added oxygen atom in amorphous Ru80P20, averaged over structural models
functional: r2SCAN on a learned potential's geometries
remark: a learned potential made the glass
mean hop length along the easiest spanning path: 1.1 Å